Simulation summary

amorphous HfO2 with a surface OH density of 6.7 nm⁻², C atom (bonded to H and 3 F) of intact adsorbed CHF3, surface coverage 0.84 nm⁻² by r2SCAN ΔSCF on r2SCAN+rVV10 geometries (remark: its lab check passed, but had no case like this; one small patch, and a learned potential made the glass) -> C 1s core-electron binding energy (CEBE) from the adsorbate-free substrate's vacuum level on a scale anchored to one measured line 297.33 eV
amorphous Al2O3 with 7.2 OH per nm², C atom (bonded to 3 H and O; one of 4 alike) of intact adsorbed Hf(OMe)4, coverage 0.90 per nm² by HSE06 ΔSCF on r2SCAN+rVV10 geometries (remark: its lab check passed, but had no case like this; one small patch, and a learned potential made the glass; the surface is metastable, as it has a lower form; partly dissociated, with a bond stretched by over 18%; a bond of the surface opens) -> C 1s core-electron binding energy (CEBE) from the adsorbate-free substrate's vacuum level on a scale anchored to one measured line 291.37 eV
dried amorphous SiO2, with strained, exposed Si and 1.4 free OH per nm², C atom (in C4H8O; bonded to 2 H and 2 C; one of 2 alike) of reacted butanal (inserted into a surface Si-O bond), coverage 0.69 per nm² by HSE06 ΔSCF on r2SCAN+rVV10 geometries (remark: its lab check passed, but had no case like this; one small patch, and a learned potential made the glass; the surface is metastable, as it has a lower form; other products may be lower) -> C 1s core-electron binding energy (CEBE) from the adsorbate-free substrate's vacuum level on a scale anchored to one measured line 290.33 eV
bare Mo(110) surface, C atom (in C4H10Al; bonded to 3 H and C; 3.9 Å above the adsorbate-free surface's top heavy atom) of reacted AlEt3 (split into C4H10Al (on Mo) and C2H5 (on Mo)), surface coverage 0.89 nm⁻² by PBEsol ΔSCF on r2SCAN+rVV10 geometries (remark: its lab check passed, but had no case like this; other products may be lower) -> C 1s binding energy (referenced to the Fermi level, calibrated to one measured line) 284.45 eV